Crystal, System, Method, Remark, Result
amorphous SiO₂ with an OH coverage of 4.1 nm⁻², "etch step (*O)SiF3 + HCl(g) → *OH + SiClF3(g) (HCl breaking the last Si-O back bond; once the site has reacted with 2 HF), at a site where one Si atom starts bonded to F at 1.57, F at 1.57, F at 1.57, O at 1.59 Å, 1.45 nm² cell", transition-state theory on r2SCAN+rVV10, "this method missed its lab check on barriers; one patch of a glass that a learned potential made; one site of one small amorphous model; the surface is metastable, as it has a lower form", "log10 of the reaction rate per free site (s⁻¹) from the gas at 1 Torr and 25 °C -12.9; log10 of the reaction rate per free site (s⁻¹) from the gas at 1 Torr and 250 °C -6.6; log10 of the reaction rate per free site (s⁻¹) from the gas at 1 Torr and 600 °C -3.1; lg(k/s⁻¹) at 25 °C, reactant already adsorbed -12.6; lg(k/s⁻¹) at 250 °C, reactant already adsorbed -2.0; lg(k/s⁻¹) at 600 °C, reactant already adsorbed 3.7"
"clean strained-Si (001) surface (2×1, −1.5% in-plane strain)", "reaction SiHCl3(g) → SiHCl2* + Cl* (dissociative adsorption; the two halves go to the two atoms of one dimer) at whichever two nearby dimer atoms give the lowest path (bare Si and bare Si), 2.29 nm² cell", transition-state theory on RPBE//r2SCAN+rVV10, r2SCAN+rVV10 missed its lab check on barriers, log10 of the reaction rate per free site in s⁻¹ from the gas at 1 Torr and 400 °C -2.7; log10 of the reaction rate per free site in s⁻¹ from the gas at 1 Torr and 600 °C -1.7; log10 of the reaction rate per free site in s⁻¹ from the gas at 1 Torr and 800 °C -1.1; log10 of the reaction rate per free site in s⁻¹ from the gas at 1 Torr and 1000 °C -0.7